Task: estimate the r2SCAN result for TmPd2Si2 (I4/mmm).
Answer: colour CIELAB (L*) 78, colour CIELAB (a*) 3, colour CIELAB (b*) 11 and colour CIELAB (C*) 11

Task: estimate the r2SCAN+rVV10 result for YInTe2 (R-3m).
Answer: colour CIELAB (L*) 69, colour CIELAB (a*) 1, colour CIELAB (b*) -9 and colour CIELAB (C*) 9

Q: What does r2SCAN give for AgPd6Se8 (R-3)?
A: The colour CIELAB (L*) is 79, the colour CIELAB (a*) is -1, the colour CIELAB (b*) is 3 and the colour CIELAB (C*) is 3.

Q: What does r2SCAN give for La4RhSb (C2/c)?
A: The colour CIELAB (L*) is 75, the colour CIELAB (a*) is 3, the colour CIELAB (b*) is 5 and the colour CIELAB (C*) is 6.

Q: What does r2SCAN give for SrMg3Cu (P2_1/m)?
A: The colour CIELAB (L*) is 89, the colour CIELAB (a*) is 0.00, the colour CIELAB (b*) is 2 and the colour CIELAB (C*) is 2.

Task: estimate the r2SCAN+rVV10 result for BaCaRh2Ge2 (P4mm).
Answer: colour CIELAB (L*) 74, colour CIELAB (a*) 1, colour CIELAB (b*) 13 and colour CIELAB (C*) 13

Q: What does r2SCAN give for Ca8Pd2Sn (C2/m)?
A: The colour CIELAB (L*) is 78, the colour CIELAB (a*) is 1, the colour CIELAB (b*) is 9 and the colour CIELAB (C*) is 9.

Task: estimate the r2SCAN result for HfTa2Ru3 (P4/mmm).
Answer: colour CIELAB (L*) 75, colour CIELAB (a*) -2, colour CIELAB (b*) -5 and colour CIELAB (C*) 5

Task: estimate the r2SCAN result for BaPt2Si2 (C2/m).
Answer: colour CIELAB (L*) 72, colour CIELAB (a*) -2, colour CIELAB (b*) 4 and colour CIELAB (C*) 5

Task: estimate the r2SCAN result for TiFeNiSn (F-43m).
Answer: colour CIELAB (L*) 75, colour CIELAB (a*) 0.00, colour CIELAB (b*) -2 and colour CIELAB (C*) 2

Q: What does r2SCAN give for SrCa4Pd (Immm)?
A: The colour CIELAB (L*) is 86, the colour CIELAB (a*) is -1, the colour CIELAB (b*) is 12 and the colour CIELAB (C*) is 12.

Task: estimate the r2SCAN result for BaIrIn3 (I4mm).
Answer: colour CIELAB (L*) 76, colour CIELAB (a*) 5, colour CIELAB (b*) 10 and colour CIELAB (C*) 11

Q: What does r2SCAN give for Y2Zn2Al (Immm)?
A: The colour CIELAB (L*) is 80, the colour CIELAB (a*) is 1, the colour CIELAB (b*) is 9 and the colour CIELAB (C*) is 9.

Task: estimate the r2SCAN+rVV10 result for PtAuInTe3 (Cmcm).
Answer: colour CIELAB (L*) 81, colour CIELAB (a*) 4, colour CIELAB (b*) -1 and colour CIELAB (C*) 4

Q: What does r2SCAN give for CaLa2Rh4Ga3 (P-4m2)?
A: The colour CIELAB (L*) is 78, the colour CIELAB (a*) is -2, the colour CIELAB (b*) is 0.00 and the colour CIELAB (C*) is 2.

Q: What does r2SCAN give for MgRuBi (I4/mmm)?
A: The colour CIELAB (L*) is 75, the colour CIELAB (a*) is 1, the colour CIELAB (b*) is 6 and the colour CIELAB (C*) is 6.

Q: What does r2SCAN give for BaRhPdSn2 (P4/nmm)?
A: The colour CIELAB (L*) is 79, the colour CIELAB (a*) is -1, the colour CIELAB (b*) is 8 and the colour CIELAB (C*) is 8.

Q: What does r2SCAN give for CuZn13 (C2/m)?
A: The colour CIELAB (L*) is 92, the colour CIELAB (a*) is 0.00, the colour CIELAB (b*) is -1 and the colour CIELAB (C*) is 1.

Q: What does r2SCAN give for Sr2Cu4AlSi3 (P-4m2)?
A: The colour CIELAB (L*) is 76, the colour CIELAB (a*) is 0.00, the colour CIELAB (b*) is 14 and the colour CIELAB (C*) is 14.

Task: estimate the r2SCAN result for Ca2Pt2Zn3Ga (Cm).
Answer: colour CIELAB (L*) 83, colour CIELAB (a*) 0.00, colour CIELAB (b*) 10 and colour CIELAB (C*) 10

Task: estimate the r2SCAN+rVV10 result for Ca2BN (C2/m).
Answer: colour CIELAB (L*) 71, colour CIELAB (a*) -2, colour CIELAB (b*) 12 and colour CIELAB (C*) 13

Q: What does r2SCAN give for MgTi4Ir5 (P4/mmm)?
A: The colour CIELAB (L*) is 78, the colour CIELAB (a*) is 2, the colour CIELAB (b*) is 0.00 and the colour CIELAB (C*) is 2.

Task: estimate the r2SCAN result for CaPtSi3 (I4mm).
Answer: colour CIELAB (L*) 74, colour CIELAB (a*) 7, colour CIELAB (b*) -2 and colour CIELAB (C*) 8

Q: What does r2SCAN give for Zr5Mn4In (P4/mmm)?
A: The colour CIELAB (L*) is 78, the colour CIELAB (a*) is 1, the colour CIELAB (b*) is 4 and the colour CIELAB (C*) is 4.